DFT results

Task: estimate the r²SCAN result for RuTiSb (Pnma).
Answer: small-sphere absorption in water over the 400–700 nm range 11 μm²/μm³ and small-sphere absorption in water over the 700–1350 nm range 3.7 μm²/μm³